Calculated properties

Sc6Sb5Se (space group C2/m) / PET-OMAD-S (machine-learned potential) / formation energy per atom -1.1 eV per atom
Ag2Cu (space group P3m1), Pt substituting for Ag (site 6 of 6), 1 in 24 / DFT-HSE06 / energy of substitution -0.5 eV
Na2Li2RuO4 (space group C2/m), Ni_Li, site fraction 1/6 / DFT-HSE06 (remark: not the ground state) / calculated widest band gap in the vicinity of the Fermi level 0.931 eV / calculated highest occupied to lowest unoccupied eigenvalue gap 0.470 eV / total spin magnetic moment of the cell 7 μB / largest local magnetic moment (spin contribution) 1.567 μB
Rh3Zn (space group I4/mmm) / PBEsol+DMFT / largest persistent d-electron local moment in the paramagnet 0.093 μB / maximum instantaneous local moment of a d shell 1.243 μB
Cu2Zn3 (space group Fdd2), (010) surface, 9.2 Å film / BEEF-vdW (remark: doubtful: it includes the strain energy of another functional's geometry) / specific surface energy 1.0 J m⁻²
MnFe3Co4Ni8 (space group Pmm2) / DFT-r2SCAN (remark: doubtful: it includes the strain energy of another functional's geometry) / formation energy per atom -0.1 eV per atom
14H-PbI2 (space group P3m1), sheet, 2 layers / r2SCAN+rVV10+SOC / E_vac − E_CBM 4.4 eV
Ti2CrCN2 (space group I4mm), neutral Cr vacancy, 30-atom cell, from the pure elements / DFT-r2SCAN (remark: not the ground state) / E_f 1.9 eV
Pt2PdGe (space group Fmmm), Fe_Pt (13-fold site), site fraction 1/16 / DFT-PBEsol / energy of substitution 0.7 eV
CoNi5 (space group P4/mmm), (110) surface, 5.2 Å film / DFT-PBEsol / magnetic moment 0.9 μB/atom
thortveitite (Sc2Si2O7) (space group C2/m), As substituting for Si, 1 in 8 / EV93 / total spin magnetic moment of the cell 1 μB / largest local magnetic moment (spin contribution) 0.256 μB
CaCuAl (space group I4/mmm) / MS-PBEl / electronic DOS in a window of about ±0.4 eV centered on the Fermi energy 0.350 states/eV per atom
InAl2NP2(100) slab (space group I-4m2), 5.6 Å thick layer / DFT-HSE06 / calculated VBM–CBM gap 0.7 eV
In2SSeTe (space group Cm) / TASK / electronic DOS in a window of about ±0.2 eV centered on the Fermi energy 0.225 states/eV per atom
Ir2Pd3(10-11) slab (space group R-3m), 9.4 Å thick layer / DFT-HSE06 / E_vac − EF 5.0 eV
Ti2As (space group Pnma) / DFT-r2SCAN / electronic DOS in a window of about ±0.4 eV centered on the Fermi energy 0.770 states/eV per atom
Mg2Cd3STe4(010) slab (space group Cm), 9.0 Å thick layer / DFT-HSE06 / specific surface energy 0.3 J m⁻²
BaHOI (space group Pnma) / TASK / calculated widest band gap in the vicinity of the Fermi level 6.375 eV / calculated highest occupied to lowest unoccupied eigenvalue gap 6.375 eV
Sn6Ge7Si3 (space group Pm), Ge_Si[0] (site 2 of 3), 32-atom supercell / DFT-r2SCAN / calculated highest occupied to lowest unoccupied eigenvalue gap 0.000 eV
Ag2Cu3In(010) slab (space group Cm), 7.6 Å thick layer / optB88-vdW / E_vac − EF 4.2 eV
YCuSb2 (space group P4/nmm) / DFT-HSE06 / calculated VBM–CBM gap 0.0 eV
CdInPS(11-20) slab (space group R3m), 8.3 Å thick layer / DFT-HSE06 / average nearest-neighbour interatomic distance 2.501 Å / distance between the top and bottom atomic planes of the slab 6.829 Å / minimum interatomic distance 2.458 Å
MnNi5P (space group P4/mmm), Ni_i[0], 28-atom supercell / DFT-PBEsol / electronic DOS in a window of about ±0.4 eV centered on the Fermi energy 0.654 states/eV per atom / DOS spin polarization near EF 32.52 % / total spin magnetic moment of the cell 16.36 μB / largest local magnetic moment (spin contribution) 3.418 μB
Cd7HgSe7Te (space group P3m1), Au_Cd (site 1 of 7), site fraction 1/21 / PET-OMat-S (machine-learned potential) / energy of substitution 1.7 eV